First-principles data

At the DFT (r2SCAN) level, defect complex of an oxygen vacancy and an added sulfur atom near the a-HfO$_2$/a-InGa$_3$Zn$_2$O$_8$ heterointerface (0.2 Å into the amorphous HfO2 from interface 1) (remark: one site in one model; shallow levels aren't counted; the passivant doesn't stay bonded at the defect; the defect moves or rebonds away from this site; includes a wider rearrangement of the stack; a more oxidized form may be more stable) shows an equilibrium charge state for E$_F$ = E$_{VBM}$ of a-InGa$_3$Zn$_2$O$_8$ of 6 e and an equilibrium charge state at E$_F$ = E$_C$ in a-InGa$_3$Zn$_2$O$_8$ of 4 e.
At the hybrid DFT (HSE06) level, defect complex of an oxygen vacancy and an added nitrogen atom near the a-Al$_2$O$_3$/a-InGa$_3$Zn$_2$O$_8$ heterointerface (1.1 Å into the amorphous InGa3Zn2O8 from interface 1) (remark: one site in one model; shallow levels aren't counted; the passivant doesn't stay bonded at the defect; includes a wider rearrangement of the stack; a more oxidized form may be more stable; its depth differs with its charge) shows an equilibrium charge state for E$_F$ = E$_{VBM}$ of a-InGa$_3$Zn$_2$O$_8$ of 5 e.